compound	symmetry	case	method	theoretical energy band gap [eV]
TiPt₂S₂Se₄	P3m1, trigonal	external pressure of 2 GPa	HSE06+D3(BJ)	0.00